Simulation summary

[DFT (r2SCAN)] CoPt8 (I4/mmm), 10 GPa: wavenumber of the lowest-lying optical phonon at the Brillouin zone centre (negative if imaginary) = 100.8 1/cm
[DFT-PBEsol] Hf2MoAg (P4/mmm): wavenumber of the lowest-lying optical phonon at the Brillouin zone centre (negative if imaginary) = 82.92 1/cm, phonon-limited basal-plane resistivity at 300 K = 23.75 μΩ·cm, phonon resistivity ρ_ph parallel to c at T = 300 K = 18.42 μΩ·cm, electron-phonon mass enhancement parameter λ = 0.470, conduction-electron mean free path at 300 K = 5.269 nm